formula, space group, theory, remark, result
Al₂AsGaP₂, #119, mTASK, -, directionally averaged hole effective mass (harmonic mean) 0.311 m_e
CaI₄Sn, #12, DFT-LDA, -, directionally averaged hole effective mass (harmonic mean) 0.641 m_e; G_VRH 8.82 GPa; aggregate Young's modulus Y (VRH) 22.57 GPa; VRH Poisson's ratio 0.279
AsCsZn, #194, GGA-PBEsol, -, directionally averaged hole effective mass (harmonic mean) 0.076 m_e; G_VRH 22.38 GPa; aggregate Young's modulus Y (VRH) 54.91 GPa; second-order elastic constant C11 86.16 GPa; second-order elastic constant C12 26.50 GPa
AsHgOSe, #5, DFT-LDA, -, directionally averaged hole effective mass (harmonic mean) 0.715 m_e
Bi2S2BrI, Pmm2, optB88-vdW, doubtful: it relaxed to a cell whose proportions differ from the given one's by over 8%, directionally averaged hole effective mass (harmonic mean) 0.519 m_e
MgS₄Sr, #23, r2SCAN+D3(BJ)-ATM, -, directionally averaged hole effective mass (harmonic mean) 0.793 m_e
S₅Sb₄, #4, TASK, -, directionally averaged hole effective mass (harmonic mean) 1.397 m_e
NaLa2TaS4O2, P1, r2SCAN meta-GGA, -, directionally averaged hole effective mass (harmonic mean) 0.862 m_e; highest phonon frequency at q = 0 for the cell used in the calculation 648.0 cm-1